Compound	Case	Theory	Remark	Result
amorphous HfO₂ with 6.7 OH/nm²	dimethylbis(methylcyclopentadienyl)hafnium adsorbed on a full inhibitor layer of acetylacetone (enol) (bound by Hacac + OH* → C5H7O2* + H2O; 3.3 per nm²), less one molecule per cell,, simulation cell cross-section 1.19 nm²	transition-state theory on HSE06-D3(BJ)//r2SCAN+rVV10	not checked against measurements; one patch of a glass that a learned potential made; with estimated vibrations	Arrhenius activation energy of molecular desorption (250 °C) 0.68 eV; log10 of the rate constant of molecular desorption in s⁻¹ (150 °C) 10.2; log10 of the rate constant of molecular desorption in s⁻¹ (250 °C) 11.8; log10 of the rate constant of molecular desorption in s⁻¹ (350 °C) 12.8
bare W(110)	MoOF4 adsorbed on a full inhibitor layer of bis(dimethylamino)dimethylsilane (bound by SiMe2(NMe2)2 → SiC4H12N* + C2H6N*; 1.3 per nm²), 1.48 nm² cell, gas at 10 Pa	transition-state theory on optB88-vdW//r2SCAN+rVV10	not checked against measurements; with estimated vibrations	log10 of the equilibrium fractional coverage by the intact molecule, ignoring reactions (400 °C) -3.8
bare (0001) face of ruthenium	dimethylbis(methylcyclopentadienyl)hafnium adsorbed on a full inhibitor layer of (dimethylamino)trimethylsilane (bound by SiMe3(NMe2) → SiC5H14N* + ½ H2; 1.9 per nm²), 1.57 nm² slab cell, gas phase at 10 Pa	transition-state theory on r2SCAN+rVV10	not checked against measurements; with estimated vibrations	log10 of the equilibrium fractional coverage by the intact molecule, ignoring reactions (250 °C) -8.2
amorphous SiO₂ with 4.1 OH/nm²	reaction O-H* + Co(iPr-amd)2 → O-Co(iPr-amd)* + HiPr-amd (Co(iPr-amd)2 = bis(N,N'-diisopropylacetamidinato)cobalt), simulation cell cross-section 1.45 nm²	ωB97M-V//r2SCAN+rVV10	not checked against measurements; its electronic state is in doubt; one patch of a glass that a learned potential made; the slab has a lower form	reaction energy (from the separated reactants to the separated products) 0.03 eV